DFT results

formula	space group	system	method	remark	result	lab value
orthorhombic VWGeSi3	Amm2	(010) surface plane, d_slab = 9.0 Å	DFT (r2SCAN)	-	work function 4.3 eV	-
tetragonal BaIr2As2	I4/mmm	-	BEEF-vdW	doubtful: it includes the strain energy of another functional's geometry	formation energy -0.6 eV per atom	-
tetragonal Zr4RhGa	I422	(100) surface plane, d_slab = 13.3 Å	DFT (r2SCAN)	-	surface energy 1.9 J/m²	-
orthorhombic Zr3InN	Cmcm	neutral In monovacancy, 30-atom host supercell	WC	-	density of states within about 0.4 eV of the Fermi level 0.661 states/eV per atom	-
orthorhombic Ga6P3As2Sb	Pmm2	neutral Ga monovacancy (site 1 of 6), 24-atom host supercell	DD-PBE0	-	calculated widest gap near the Fermi level 0.631 eV; calculated gap between filled and empty levels 0.000 eV	-
Hf2Cr3Ir	P63/mmc	-	DFT-PBEsol	-	bulk modulus 228 GPa	-
orthorhombic Sc3ZrN4	Cmmm	neutral Zr monovacancy, 32-site supercell, all Δμ = 0 relative to the elemental phases	DFT (r2SCAN)	-	formation energy 5.4 eV	-
tetragonal CdZn4S4Se	I-4m2	I dopant on a Se site, 1 out of 5	DFT (LDA)	-	calculated widest gap near the Fermi level 1.291 eV; calculated gap between filled and empty levels 0.000 eV	-
tetragonal Ti2FePt	P4/mmm	Sc dopant on a Ti site, 1 out of 16	DFT-PBEsol	-	substitution energy 0.1 eV	-
hexagonal La5Pb3Se	P63/mcm	neutral antisite Se on the Pb sublattice, 36-site supercell, all Δμ = 0 relative to the elemental phases	DFT-PBEsol	-	formation energy -1.6 eV	-
monoclinic Cd5S2SeTe2	Cm	neutral antisite Se on the S sublattice (site 1 of 2), 30-site supercell, all Δμ = 0 relative to the elemental phases	hybrid DFT (HSE06)	-	formation energy 0.0 eV	-
cubic HfCo2	Fd-3m	Mo dopant on a Co site, 1 out of 16	DFT (LDA)	-	density of states within about 0.4 eV of the Fermi level 1.240 states/eV per atom	-
monoclinic NbPt4Pd2	C2/m	(100) surface plane, d_slab = 8.7 Å	r2SCAN+SOC	-	work function 4.8 eV	-
tetragonal Pt3Al	P4/mbm	-	DFT (r2SCAN)	-	density of states within about 0.4 eV of the Fermi level 0.518 states/eV per atom	-
monoclinic Pb6SeS2Br6	C2/m	-	hybrid DFT (HSE06)	doubtful: it includes the strain energy of another functional's geometry	energy of mixing from Pb2SeBr2 and Pb2SBr2 in the R-3m structure 1.630 meV/atom	-
trigonal PtAg	P-3m1	(0001) surface plane, d_slab = 9.5 Å	EAM (force field)	-	surface energy 0.7 J/m²	-
tetragonal Mg2SeTe	I-42d	(110) surface plane, d_slab = 8.8 Å	r2SCAN+D4	-	surface energy 0.5 J/m²	-
rhombohedral Mn5Al8	R3m	-	DFT (r2SCAN)	doubtful	formation energy -0.2 eV per atom	formation enthalpy = -40.8 kcal/mol (298 K)
monoclinic Au5Zn2Al2	C2/m	(110) surface plane, d_slab = 8.2 Å	r2SCAN+SOC	doubtful: it includes the strain energy of another functional's geometry	surface energy 1.0 J/m²	-
tetragonal TaPd2Zn	P4/mmm	(110) surface plane, d_slab = 8.0 Å	PET-OMat-S (machine-learned potential)	-	surface energy 1.8 J/m²	-
orthorhombic Ti3Ru3Ir2PtSn3	Imm2	-	DFT-PBEsol	-	bulk modulus 224 GPa	-
tetragonal CuMnAs	P4/nmm	Co dopant on a Mn site, 1 out of 8	DFT-PBEsol	-	density of states within about 0.4 eV of the Fermi level 0.457 states/eV per atom; spin polarisation near the Fermi level 8.61 %; net spin moment of the cell 2.691 μB; largest spin moment on one atom 3.052 μB	-
orthorhombic Fe5Ni6Ge	Immm	(001) surface plane, d_slab = 15.7 Å	DFT-PBEsol	-	surface energy 2.9 J/m²	-
Sr2ScIr4Ge3	P-4m2	In substituting for Ge (4-fold site), 1 in 12	SOGGA	-	substitution energy 0.0 eV	-